Mg3ZnIn4As4Se4 (R3m)
functional: DFT (LDA)
remark: doubtful: it includes the strain energy of another functional's geometry
formation energy per atom: -0.6 eV per atom

MgPt5As (P4/mmm), Cd substituting for Mg, 1 in 4
functional: AM05
remark: doubtful: it includes the strain energy of another functional's geometry
substitution energy: 1.7 eV